## InGaZnO4 quenched into the amorphous state at 270 K ps⁻¹, O atom (bonded to 2 In and 1 Zn; 3.25 Å from the defect) at interstitial H (charge +1; as a hydroxyl; nearest metals Ga at 2.5 Å, In at 2.7 Å, Zn at 3.0 Å, In at 3.2 Å and Ga at 3.6 Å)
DFT (r2SCAN) results
remark: such values missed their lab check; a learned potential made the glass
nuclear quadrupole coupling constant C_Q of ¹⁷O: 5.61 MHz
EFG asymmetry parameter η: 0.41

## amorphous In-Ga-O with In:Ga = 1:1, O atom (bonded to 3 In and 1 Ga; 2.98 Å from the defect) at interstitial H (charge -1; as H on metal; nearest metals Ga at 1.7 Å, In at 2.0 Å, Ga at 3.3 Å, In at 3.3 Å and In at 3.4 Å)
DFT (r2SCAN) results
remark: such values missed their lab check; a learned potential made the glass; usually not the lowest form at this charge
nuclear quadrupole coupling constant C_Q of ¹⁷O: 3.68 MHz
EFG asymmetry parameter η: 0.79

## amorphous In-Ga-Zn oxide (In:Ga:Zn = 1:1:4), O atom (bonded to 1 In and 3 Zn; 2.98 Å from the defect) at an O vacancy holding two H (charge +2; as one H on metal and a hydroxyl; the missing O was bonded to 4 Zn; nearest metals Zn at 2.0 Å, Zn at 2.3 Å, Zn at 2.3 Å, Zn at 2.3 Å and Zn at 3.5 Å)
HSE06 on r2SCAN geometries results
remark: such values missed their lab check; a learned potential made the glass
nuclear quadrupole coupling constant C_Q of ¹⁷O: 2.80 MHz

## amorphous mixed oxide of indium, gallium and zinc in the atomic proportions 5:1:6, O atom (bonded to 1 In and 3 Zn; 3.87 Å from the defect) at an O vacancy holding two H (charge +2; as one H on metal and a hydroxyl; the missing O was bonded to 2 In and 1 Ga; nearest metals Ga at 1.7 Å, In at 2.1 Å, Zn at 3.2 Å, In at 3.3 Å and Zn at 3.4 Å)
HSE06 on r2SCAN geometries results
remark: such values missed their lab check; a learned potential made the glass
nuclear quadrupole coupling constant C_Q of ¹⁷O: 3.19 MHz